Computed values

| formula | case | functional | remark | result |
|---|---|---|---|---|
| Pca2_1 Hf$_{0.5}$Zr$_{0.5}$O$_{2}$ (101) slab in vacuum (8 cation layers) | polar axis: c, ordering: alternate Hf and Zr planes, adsorbate loading per face: 3 HCl per 37 Å² | r2SCAN+rVV10 | not checked against measurements; it may have no barrier to the lower form; only metastable | cation interlayer distance d_1,2, counted from the positive polar face 1.872 Å; cation interlayer distance d_2,3, counted from the positive polar face 2.119 Å; cation interlayer distance d_3,4, counted from the positive polar face 1.683 Å; cation interlayer distance d_4,5, counted from the positive polar face 1.865 Å; cation interlayer distance d_5,6, counted from the positive polar face 1.834 Å; cation interlayer distance d_6,7, counted from the positive polar face 1.838 Å |
| free-standing 6-cation-layer film of hexagonal P-3m1 La$_{2}$O$_{3}$ with (01$\bar{1}$1) faces | peroxide-capped faces, 2 added O per face per 55 Å² cell, 2×1 periodicity, orientation indexed to a = 3.9 Å, b = 3.9 Å, c = 6.1 Å | r2SCAN+rVV10 | not checked against measurements | cation interlayer distance d_1,2, counted from the surface and averaged over the two sides of the slab 3.037 Å; cation interlayer distance d_2,3, counted from the surface and averaged over the two sides of the slab 2.984 Å; cation interlayer distance d_3,4, counted from the surface and averaged over the two sides of the slab 2.960 Å |
| a free-standing (010) film of 6 cation layers cut from polar orthorhombic (Pmn21) HfO2 | indexed on a 3.4 × 5.1 × 3.8 Å cell, with 2 H2O taken up on each face per 26 Å² cell | r2SCAN+rVV10 | not checked against measurements | cation interlayer distance d_1,2, counted from the surface and averaged over the two sides of the slab 2.469 Å; cation interlayer distance d_2,3, counted from the surface and averaged over the two sides of the slab 2.695 Å; cation interlayer distance d_3,4, counted from the surface and averaged over the two sides of the slab 2.436 Å |